DFT results

- CuRh3Al4 in Im-3m: RPA@r²SCAN (remark: doubtful: the cell and its end members may not have kept one structure) energy of mixing from RhAl and CuAl in the Pm-3m structure 11.42 meV/atom